Simulation summary

Calculations on InTlBr6 [R-3] with r2SCAN yield a B0 of 23 GPa. Calculations on Ag2FeCuAs2O8 [P-4] with r2SCAN yield a B0 of 61 GPa. With HSE12s, we obtain for RhGa2Al6 [P-62m] a B0 of 92 GPa. Calculations on FeCoPtAu5 [Pmm2] with r2SCAN yield a B0 of 164 GPa. Calculations on Al4NP2As [Pmm2] with SevenNet-l3i5 (machine-learned potential) yield a B0 of 88 GPa. Calculations on RuInSe4 [P2_1/c] with MACE-MPA-0 (machine-learned potential) (remark: doubtful: it relaxed to a cell whose proportions differ from the given one's by over 8%) yield a B0 of 77 GPa. With r2SCAN, we obtain for YCdAsO [P4/nmm] a B0 of 77 GPa. Calculations on SrNiF4 [Cmcm] with MACE-MPA-0 (machine-learned potential) yield a B0 of 63 GPa.